Computed values

## clean Co(0001) surface, surface Co atom (bonded to 9 Co, and to C of the adsorbate; level with the adsorbate-free surface's top heavy atom; one of 3 alike) beside reacted SiMe3Cl (split into C2H6Si (on Co), CH3 (on Co) and Cl (on Co)), adsorbate coverage of 1.19 per nm²
r2SCAN ΔSCF on r2SCAN+rVV10 geometries results
remark: its lab check passed, but had no case like this; its calibration, in a metal, may not carry over; other products may be lower; about the mean of a spin-split line
Co 2p3/2 BE (vs. E_F, one-point calibration to experiment): 778.36 eV